DFT results

formula & symmetry & system & method & remark & result \\
\hline
cubic NbRuNiAl & F-43m & - & SG4 & - & DOS within ~0.2 eV of E_F 0.981 states/eV per atom; mean magnitude of the group velocity on the Fermi surface 2.869 10⁵ m/s; G_H 39.24 GPa; VRH-averaged elastic modulus E 111.0 GPa; elastic stiffness constant C11 227.3 GPa; elastic stiffness constant C12 212.9 GPa \\
MgNi2Si2 & I4/mmm & (100) surface, 5.7 Å film & r2SCAN+rVV10 & - & DOS within ~0.2 eV of E_F 0.464 states/eV per atom \\
cubic CrAl12(001) surface & Im-3 & 11.2 Å slab & rMS-RPBEl & - & DOS within ~0.2 eV of E_F 0.418 states/eV per atom \\
Sc2Ni2Zn & - & (010) film, about 8 Å thick (on the ordered crystal's own axes), with Co for the outermost Ni & r2SCAN & - & DOS within ~0.2 eV of E_F 0.689 states/eV per atom \\
BaSr2FeO5 & - & (010) film, film thickness ~12 Å, plane indexed on the ordered lattice & vdW-DF-cx & doubtful & DOS within ~0.2 eV of E_F 0.180 states/eV per atom; spin polarization P close to the Fermi level -52.54 % \\
monoclinic Au5Cu2(001) surface & C2/c & 10.9 Å slab & r2SCAN+SOC & doubtful: the cells may differ in a second way, such as a distortion that only some of them made, so their differences needn't come from the stated change & DOS within ~0.2 eV of E_F 0.277 states/eV per atom \\
tetragonal Hf2Sb(001) surface & I4/mmm & 4.7 Å slab & PBEsol & - & DOS within ~0.2 eV of E_F 1.234 states/eV per atom \\
tetragonal Y5Pd4In & P4/mmm & - & HSE12s & - & DOS within ~0.2 eV of E_F 0.490 states/eV per atom \\
tetragonal KFeAs(100) surface & P4/nmm & 9.6 Å slab & LDA & - & DOS within ~0.2 eV of E_F 0.726 states/eV per atom; spin polarization P close to the Fermi level -30.05 %; highest spin magnetic moment among all atomic sites 1.589 μ_B \\
LuPtSn & P-62m & - & PBEsol & - & DOS within ~0.2 eV of E_F 0.331 states/eV per atom \\
monoclinic Au4AgSn(100) surface & C2/m & 9.6 Å slab & r2SCAN & doubtful & DOS within ~0.2 eV of E_F 0.283 states/eV per atom \\
tetragonal Ir5Co4(100) surface & I4/mmm & 7.8 Å slab & SOGGA & not the ground state & DOS within ~0.2 eV of E_F 1.491 states/eV per atom; spin polarization P close to the Fermi level -5.29 %; highest spin magnetic moment among all atomic sites 1.860 μ_B \\
tetragonal Pd4Te(110) surface & P-421c & 7.6 Å slab & PBEsol & - & DOS within ~0.2 eV of E_F 0.726 states/eV per atom \\
orthorhombic La5YIn6(001) surface & Immm & 8.2 Å slab & r2SCAN+D3(BJ)+SOC & - & DOS within ~0.2 eV of E_F 1.064 states/eV per atom \\
monoclinic LaRhGe(010) surface & C2/m & 8.8 Å slab & HSE06 & - & DOS within ~0.2 eV of E_F 0.574 states/eV per atom \\
tetragonal CaCoNiSi2(100) surface & I-4m2 & 5.8 Å slab & HSE06 & - & DOS within ~0.2 eV of E_F 0.361 states/eV per atom \\
orthorhombic Sr2Cu2Zn(100) surface & Immm & 6.3 Å slab & PBEsol & - & DOS within ~0.2 eV of E_F 0.635 states/eV per atom \\
cubic AgAuSn(110) surface & F-43m & 11.3 Å slab & rVV10 & doubtful & DOS within ~0.2 eV of E_F 0.459 states/eV per atom \\
hexagonal Ca2Pd6Ge3(10-10) surface & P-62m & 6.3 Å slab & SOGGA & - & DOS within ~0.2 eV of E_F 0.499 states/eV per atom \\
cubic Sc2IrCo(110) surface & Fm-3m & 11.1 Å slab & LDA & - & DOS within ~0.2 eV of E_F 0.855 states/eV per atom; highest spin magnetic moment among all atomic sites 0.001 μ_B \\
trigonal SrPt2CuSi2(10-10) surface & P-3m1 & 14.4 Å slab & r2SCAN & - & DOS within ~0.2 eV of E_F 0.430 states/eV per atom \\
YAuAgIn & - & (110) film, about 10 Å thick, with Pd for the outermost Ag & PBEsol & - & DOS within ~0.2 eV of E_F 0.537 states/eV per atom \\
trigonal BaSrAg2Zn2(11-20) surface & P-3m1 & 4.6 Å slab & PBEsol & doubtful & DOS within ~0.2 eV of E_F 0.547 states/eV per atom \\
monoclinic W5Mo(100) surface & C2/m & 18.9 Å slab & optB88-vdW & - & DOS within ~0.2 eV of E_F 0.743 states/eV per atom \\